DFT results

crystal & case & theory & remark & result \\
\hline
oxygen vacancy near the Al$_{2}$O$_{3}$/In$_{0.5}$Ga$_{0.5}$As(110) interface & 2.5 Å into the amorphous Al2O3 from interface 2, the lower (110) face of In0.5Ga0.5As against Al2O3, at a site bonded to 3 Al & DFT-HSE06 & one site in one model; this method missed its lab check & isotropic 27Al hyperfine splitting constant of the atom bearing the most spin density, in the +1 charge state 1032.7 MHz \\
bare Co(0001) & band of the skeletal bend at CH bonded to two C and Co (mixed with the Co-C stretch of CH bonded to two C and Co; the lower in wavenumber of 2 such; one mode per cell) at the reacting site after the step aniline → NHPh* + H* (aniline dissociates at a bond to H), 0.8 nm² cell & DFT-PBEsol & not checked against measurements; the product may have lower forms & out-of-plane IR intensity per cell 0.0 km/mol \\